crystal; space group; case; method; remark; result; observed
cubic Laves phase LaAl2; Fd-3m; -; DFT-PBE; -; electronic DOS in a window of about ±0.2 eV centered on the Fermi energy 0.649 states/eV per atom; -
Pt2NI; P-4m2; -; PET-OMAD-S (machine-learned potential); doubtful: it relaxed to a cell whose proportions differ from the given one's by over 8%; B_0 102 GPa; -
HfNF; P-1; +1% biaxial strain in the (001) plane; DFT-PBE; -; "distance from F to its farthest first-shell neighbor 2.473 Å; (001) out-of-plane strain -0.661 %"; -
CrFeCuIn; P4mm; -; SevenNet-l3i5 (machine-learned potential); not the ground state; wavenumber of the lowest-lying optical phonon at the Brillouin zone centre (negative if imaginary) 135.1 1/cm; -
GeTe; F-43m; -; rVV10; -; "mass density 4.284 g/cc; mean distance to the closest neighbouring atom 2.932 Å; lattice parameter a 6.771 Å; shortest Ge–X distance (X any atom) 2.932 Å"; GeTe (R3m): density = 6.2 g/cm³
hexagonal close-packed Zr; -; -; DFT-r2SCAN; -; "electronic DOS in a window of about ±0.2 eV centered on the Fermi energy 0.849 states/eV per atom; mean magnitude of the group velocity on the Fermi surface 3.762 10⁵ m/s"; -
Na3As; Fm-3m; -0.5% uniaxial strain along [110]; DFT-PBEsol; without LO-TO splitting; ω_max(Γ) 179 1/cm; -
AgBSi; P6_3/mmc; -; MACE-MPA-0 (machine-learned potential); doubtful: it relaxed to a cell whose proportions differ from the given one's by over 8%; wavenumber of the lowest-lying optical phonon at the Brillouin zone centre (negative if imaginary) -59.15 1/cm; -
MnZnO2; Pmc2_1; biaxial ε_∥ = -1%, (001) plane; DFT-PBE; doubtful; "electronic DOS in a window of about ±0.2 eV centered on the Fermi energy 0.064 states/eV per atom; degree of spin polarisation around E_F 75.00 %"; -
half-Heusler YPtBi; -; uniaxial strain ∥ [111]: +2%; DFT-PBEsol; -; calculated bandgap 0.00 eV; -
HfZr3O8; Amm2; -1.5% biaxial strain in the (001) plane; DFT-PBEsol; -; calculated bandgap 4.15 eV; -
zinc blende HfC; F-43m; uniaxial strain ∥ [111]: +2.4%; PW91; -; cell volume per atom 16.3 Å^3/atom; -
VF2; P4_2/mnm; biaxial ε_∥ = +0.5%, (001) plane; MACE-MPA-0 (machine-learned potential); without LO-TO splitting; ω_max(Γ) 420 1/cm; -
VWS2Se2; P3m1; on the lattice of TaWS2Se2; PBE+D3(BJ); -; magnetization M 0.13 μ_B/atom; -
ordered Nb0.5Ta0.5Si; Pmm2; uniaxial strain ∥ [001]: -2%; DFT-PBEsol; -; "distance from Ta to its farthest first-shell neighbor 3.260 Å; average Poisson strain 0.532 %"; -
Al2GeSiO7; Cm; -; WC; -; effective mass of electrons 0.46 m₀; -